Q: What does HSE06+D3 give for rhombohedral ZrNBr [R-3m, No. 166]?
A: The calculated band gap Eg is 2.3 eV.

Task: estimate the DFT (r2SCAN) result for tetragonal ZrNi4Al8 [I4/mmm, No. 139].
Answer: calculated band gap Eg 0.0 eV

Q: What does hybrid DFT (HSE06) give for monoclinic TmS2 [P21/c, No. 14] (remark: 4f levels left out)?
A: The calculated band gap Eg is 1.0 eV.

Q: What does hybrid DFT (HSE06) give for cubic perovskite CsPbCl3?
A: The calculated band gap Eg is 2.6 eV.

Q: What does DFT (r2SCAN) give for trigonal Tl2SnF6 [P-3m1, No. 164]?
A: The calculated band gap Eg is 4.8 eV.

Q: What does r2SCAN+rVV10 give for Ba3ScTe5 [P63/mcm]?
A: The calculated band gap Eg is 0.0 eV.

Task: estimate the r2SCAN+rVV10 result for tetragonal CsPbOF [P4/nmm, No. 129].
Answer: calculated band gap Eg 2.8 eV

Task: estimate the hybrid DFT (HSE06) result for half-Heusler TiCoSb [F-43m].
Answer: calculated band gap Eg 1.4 eV

Experiment gives Pd2ZrIn (Fm-3m) a band gap of 0 eV (Heusler, a metal, no gap).
Task: estimate the DFT (r2SCAN) result for Heusler Pd2ZrIn.
Answer: calculated band gap Eg 0.0 eV

Q: What does evGW0 give for monoclinic SrGa4O7 [C2/c, No. 15]?
A: The calculated band gap Eg is 5.5 eV.

Q: What does hybrid DFT (HSE06) give for tetragonal CuGa5Te8 [P-42m, No. 111]?
A: The calculated band gap Eg is 1.0 eV.

Task: estimate the r2SCANh result for Ag3NbTe4 [P-43m].
Answer: calculated band gap Eg 1.7 eV

Q: What does hybrid DFT (HSE06) give for trigonal PbGeTeO6 [P312, No. 149]?
A: The calculated band gap Eg is 3.5 eV.

Q: What does DFT (r2SCAN) give for tetragonal PrCuGa3 [I4mm, No. 107] (remark: 4f levels left out)?
A: The calculated band gap Eg is 0.0 eV.

Task: estimate the DFT (r2SCAN) result for orthorhombic TlTeF5 [Pbcm, No. 57].
Answer: calculated band gap Eg 5.3 eV

Q: What does QSGW give for rhombohedral SrHgO2 [R-3m, No. 166]?
A: The calculated band gap Eg is 5.9 eV.